First-principles data

TiN(111) bearing a full monolayer of O on the next N sites, one third of them capped with H, vs. amorphous SiO2 at 4.1 OH/nm², initial uptake of WCl5 with no inhibitor, precursor pressure of 10 Pa by transition-state theory on optB88-vdW//r2SCAN+rVV10 (no better than guessing on published processes) (remark: r2SCAN+rVV10 missed its lab check on sticking probabilities; first steps on ideal surfaces, not a film's selectivity; one patch of a glass that a learned potential made; the slab has a lower form; this approach missed its lab check on selectivity; uptake on oxidised TiN may be too low) => log₁₀ of the uptake selectivity ratio, oxidized TiN over SiO2, at 250 °C -1.3, log₁₀ of the uptake selectivity ratio, oxidized TiN over SiO2, at 400 °C -1.5, log₁₀ of the uptake selectivity ratio, oxidized TiN over SiO2, at 550 °C -1.4
W(110) surface covered by half a monolayer of oxygen on triply coordinated sites in a (2×1) pattern, reaction [C6H6N]* + Ru(EtCp)2 → EtCp* + [C6H6N]Ru(EtCp) (Ru(EtCp)2 = bis(ethylcyclopentadienyl)ruthenium) at a full inhibitor layer of aniline (bound by aniline → C6H6N* + ½ H2; 3.5 per nm²), less one molecule per cell,, 1.70 nm² supercell by optB88-vdW//r2SCAN+rVV10 (remark: not checked against measurements; a lower path may exist; an inhibitor lifts off the surface, over an unknown barrier; from a constrained structure, not a true saddle) => apparent barrier (transition state vs. separated reactants) 2.23 eV, Ea from the adsorbed state 3.62 eV
clean (0001) facet of Ru, reaction Cu(hfac)2 → C10HCuF12O4* + H* (by C-H scission; Cu(hfac)2 = bis(hexafluoroacetylacetonato)copper) at a full inhibitor layer of (dimethylamino)trimethylsilane (bound by SiMe3(NMe2) → SiC5H14N* + ½ H2; 1.9 per nm²), in-plane cell area 1.57 nm², pressure of the gas 10 Pa by transition-state theory on optB88-vdW//r2SCAN+rVV10 (remark: not checked against measurements; an unconfirmed saddle; the adsorbed precursor is ionized, so this holds only at about one per cell; the inhibitors move aside, over an unknown barrier; with estimated vibrations) => Arrhenius parameter Ea for the rate constant from the adsorbed state at 250 °C 0.77 eV, log10 of the surface reaction rate constant relative to the adsorbed state, k in s⁻¹, T = 250 °C 3.1
amorphous HfO2 surface of 6.7 OH/nm² carrying the O-MoOF3* product of the MoOF4 step O-H* + MoOF4 → O-MoOF3* + HF, reaction MoOF3* + H2 → MoHF3(OH)*, 1.19 nm² supercell by HSE06-D3(BJ)//r2SCAN+rVV10 (remark: not checked against measurements; one patch of a glass that a learned potential made; the precursor's own reaction is doubtful) => Ea from the adsorbed state 1.99 eV, apparent barrier (transition state vs. separated reactants) 1.88 eV, energy of the adsorbed products relative to the separated reactants 0.55 eV
bare TiN(100), reaction AlH3(NMe3) → AlH2(NMe3)* + H* (AlH3(NMe3) = trihydrido(trimethylamine)aluminium), 1.16 nm² cell by rev-vdW-DF2//r2SCAN+rVV10 (remark: r2SCAN+rVV10 missed its lab check on barriers; its electronic state is in doubt) => Ea from the adsorbed state 1.41 eV, apparent barrier (transition state vs. separated reactants) -0.45 eV
amorphous SiO2 with 4.1 OH per nm², bis(cyclopentadienyl)nickel adsorbed, 1.45 nm² cell by HSE06-D3(BJ)//r2SCAN+rVV10 (remark: not checked against measurements; one patch of a glass that a learned potential made; the slab has a lower form) => energy change on adsorption of the intact molecule (negative if bound) -0.94 eV
clean (111) facet of Cu, reaction [C4H9S]* + SiH3(NSi2H6) → NSi2H6* + [C4H9S]SiH3 at a full inhibitor layer of butanethiol (bound by BuSH → C4H9S* + ½ H2; 6.1 per nm²), in-plane cell area 1.48 nm², pressure of the gas 10 Pa by transition-state theory on rev-vdW-DF2//r2SCAN+rVV10 (remark: not checked against measurements; a surface atom is drawn up, over an unknown barrier; from a constrained structure, not a true saddle; with estimated vibrations) => log10 of the surface reaction rate constant relative to the adsorbed state, k in s⁻¹, T = 250 °C -37.4
amorphous Al2O3 with 7.2 OH per 100 Å² of surface, reaction Si2H6 → SiH2(SiH3)* + H* (with one of the surface's OH pulled off it and onto the Si, so that the unit has no bond to the surface), 1.11 nm² supercell by ωB97M-V//r2SCAN+rVV10 (remark: not checked against measurements; a product has no bond to the surface, and might desorb; one patch of a glass that a learned potential made; the slab has a lower form) => energy of the adsorbed products relative to the separated reactants -0.30 eV
Si(100)-(2×1), with one Cl on each dimer atom, (cyclopentadienyl)tris(dimethylamido)hafnium adsorbed, 1.18 nm² cell by rev-vdW-DF2//r2SCAN+rVV10 (remark: not checked against measurements; an electron probably moves on adsorption) => energy change on adsorption of the intact molecule (negative if bound) -0.55 eV
amorphous Si3N4, surface groups: 4.3 NH2/nm² + 4.3 NH/nm², reaction [C6H5O]* + Ru(EtCp)2 → EtCp* + [C6H5O]Ru(EtCp) (Ru(EtCp)2 = bis(ethylcyclopentadienyl)ruthenium) at a full inhibitor layer of phenol (bound by phenol → C6H5O* + H*; 1.7 per nm²), in-plane cell area 1.16 nm², pressure of the gas 10 Pa by transition-state theory on r2SCAN+rVV10 (remark: not checked against measurements; from a constrained structure, not a true saddle; its edge-sharing tetrahedra may be unusually reactive; one patch of a glass that a learned potential made; the slab has a lower form; with estimated vibrations) => log10 of the frequency factor for reaction of the adsorbed molecule in s⁻¹ at 250 °C 12.9, log10 of the surface reaction rate constant relative to the adsorbed state, k in s⁻¹, T = 250 °C -40.9